crystal  space group  case  method  remark  result
LaGaGeH  No. 156  (11$\bar{2}$2) surface  r²SCAN+rVV10  -  specific surface energy 0.82 J m⁻²
Cu4TiS4  I-42m  -  r²SCAN  -  enthalpy of formation -0.73 eV atom⁻¹
La₂ZnIrO₆(011)  No. 14  -  r²SCAN  -  specific surface energy 1.28 J m⁻²
SrMnSeO$_{6}$  No. 149  -  r²SCAN+U  -  mass density 4.67 g/cm³; E$_{compound}$ − E$_{competing}$ phases 81 meV atom⁻¹
tetragonal silicon(IV) sulfide  No. 122  -  B3LYP  -  high-frequency dielectric constant ε$_{∞}$ 4.44; frequency of the softest optical mode at the Brillouin-zone center 114 cm^-1; maximum zone-center phonon frequency with LO-TO splitting 573 cm^-1
β1-NiZn  P4/mmm  spin-orbit: if heavy  r²SCAN  -  electrical resistivity of a square nanowire 8 nm wide at room temperature (r2SCAN, with any SOC correction) 10.6 μΩ-cm
PbBi6O12  R-3  -  HSE  -  computed E$_{gap}$ 0.00 eV
GaGeBr  No. 63  -  r²SCAN  -  bulk modulus B$_{0}$ 18 GPa
Ca$_{2}$FeIrO$_{6}$ double perovskite  -  (110) surface  r²SCAN  may be polar  specific surface energy 1.37 J m⁻²
Hg2ZnS3  Cmc21  (310) surface  r²SCAN  -  specific surface energy 0.29 J m⁻²
η-carbide-type Zr$_{4}$Pd$_{2}$O  -  gap: HSE06  r²SCAN, with independent particles  -  layer thickness d (OD = 3, λ = 193 nm) 54 nm; refractive index n of the film at 193 nm 1.56; imaginary part of the film's refractive index at 193 nm 2.00
Y$_{4}$Al$_{4}$O$_{11}$  No. 1  -  r²SCAN  -  κ$_{lat}$ along the a axis at room temperature from the phonon Boltzmann equation in r2SCAN 9.26 W/mK; lattice thermal conductivity along the b axis at room temperature (BTE, r2SCAN) 7.57 W/mK; c-axis lattice thermal conductivity at room temperature from the Boltzmann transport equation with r2SCAN 10.38 W/mK; phonon mean free path at 50% cumulative lattice thermal conductivity at room temperature (BTE, r2SCAN) 98.4 nm; direction-averaged phonon thermal conductivity of the isotopically pure crystal at room temperature from the Boltzmann transport equation with r2SCAN 9.07 W/mK; relative weight of four-phonon processes in the scattering of heat-conducting phonons at room temperature (r2SCAN Boltzmann transport) 3.1 %
ScInTe$_{3}$  No. 160  temperature: 300  r²SCAN+rVV10  -  r2SCAN-BTE phonon thermal conductivity at room temperature, maximised over all directions 5.56 W/mK; direction-averaged phonon thermal conductivity of the isotopically pure crystal at room temperature from the Boltzmann transport equation with r2SCAN 4.20 W/mK; relative weight of four-phonon processes in the scattering of heat-conducting phonons at room temperature (r2SCAN Boltzmann transport) 11.8 %; phonon mean free path at 50% cumulative lattice thermal conductivity at room temperature (BTE, r2SCAN) 39.1 nm; κ$_{lat}$ along the a axis at room temperature from the phonon Boltzmann equation in r2SCAN 5.56 W/mK; lattice thermal conductivity along the b axis at room temperature (BTE, r2SCAN) 5.56 W/mK
Hf$_{3}$Te$_{2}$  No. 139  -  r²SCAN+D4  -  bulk modulus B$_{0}$ 50 GPa
ordered Mg$_{0.25}$Cd$_{0.25}$Zn$_{0.5}$Te  No. 82  (102) surface  r²SCAN+rVV10  -  specific surface energy 0.42 J m⁻²
Bi4MgTe7  P-3m1  -  r²SCAN+rVV10  -  κ$_{lat}$ along the a axis at room temperature from the phonon Boltzmann equation in r2SCAN 1.81 W/mK; lattice thermal conductivity along the b axis at room temperature (BTE, r2SCAN) 1.81 W/mK; c-axis lattice thermal conductivity at room temperature from the Boltzmann transport equation with r2SCAN 0.49 W/mK; phonon mean free path at 50% cumulative lattice thermal conductivity at room temperature (BTE, r2SCAN) 22.6 nm; direction-averaged phonon thermal conductivity of the isotopically pure crystal at room temperature from the Boltzmann transport equation with r2SCAN 1.38 W/mK; relative weight of four-phonon processes in the scattering of heat-conducting phonons at room temperature (r2SCAN Boltzmann transport) 7.8 %